First-principles data

RPBE//rev-vdW-DF2 predicts that IrO(acac)* → IrO* + acac* on Ir(100) (acac: acetylacetonate) (remark: the barrier may be too low, as DFT didn't follow the whole path) has a transition-state energy relative to the adsorbed reactant of 0.96 eV.

r2SCAN+rVV10//rev-vdW-DF2 gives the reaction Rh(hfac)(CO)2* → Rh(CO)2* + hfac* on Rh(111) precovered with 7.6 H per nm² (1.57 nm² cell, hfac: hexafluoroacetylacetonate) (remark: the same calculation in rev-vdW-DF2 missed its lab check on clean surfaces' barriers; the barrier may be too high, as the path starts above the reactants' lowest state; the slab's lower magnetic state isn't used) a transition-state energy relative to the adsorbed reactant of 0.97 eV, a TS energy vs. gas-phase reactant of -2.92 eV and a coverage-induced shift of the transition-state energy from its clean-surface value, both relative to the gas phase of 0.44 eV.

optB88-vdW//rev-vdW-DF2 predicts that the reaction CH3CH2OH* → CH3CH2O* + H* on Mo(110) precovered with 10.7 O per nm² (1.12 nm² cell) (remark: the same calculation in rev-vdW-DF2 missed its lab check on clean surfaces' barriers; the layer has a lower arrangement that the search missed) has a transition-state energy relative to the adsorbed reactant of 0.74 eV and a coverage-induced shift of the transition-state energy from its clean-surface value, both relative to the gas phase of 0.19 eV.

r2SCAN+rVV10//rev-vdW-DF2 predicts that the reaction Ru(cymene)(tmm)* → Ru(CH2C(CH)CH2)(cymene)* + H* on Ru(0001) precovered with 7.5 O per nm² (1.59 nm² cell, cymene: p-cymene, tmm: trimethylenemethane) (remark: the same calculation in rev-vdW-DF2 missed its lab check on clean surfaces' barriers) has a transition-state energy relative to the adsorbed reactant of 0.48 eV.

RPBE//rev-vdW-DF2 gives the fragmentation of adsorbed Al(CH3)2Cl2 into Al(CH3)Cl2 and CH3 adspecies on Al-terminated NiAl(100) (remark: the barrier may be too low, as DFT didn't follow the whole path) a transition-state energy relative to the adsorbed reactant of 0.54 eV.

r2SCAN+rVV10//rev-vdW-DF2 gives the reaction SiH2I2* → SiH2I* + I* on Ni/Si-terminated NiSi(111) precovered with 1.9 (EtCp) per nm² (1.54 nm² cell) (remark: the same calculation in rev-vdW-DF2 missed its lab check on clean surfaces' barriers) a transition-state energy relative to the adsorbed reactant of 0.06 eV, an Ea,rev (from separately adsorbed products) of 1.40 eV and a TS energy vs. gas-phase reactant of -1.08 eV.

RPBE//rev-vdW-DF2 predicts that the reaction SiCl4* → SiCl3* + Cl* on Si-terminated Mo3Si(110) precovered with 11.8 N per nm² (1.35 nm² cell) (remark: the surface itself rearranges; the layer rearranges into a lower form than its reference; the layer has a lower arrangement that the search missed; counts from the reactant's rearranged layer; may include a further rebuilding of the surface; the reactant is unbound in this method, so this means little) has a transition-state energy relative to the adsorbed reactant of 0.67 eV.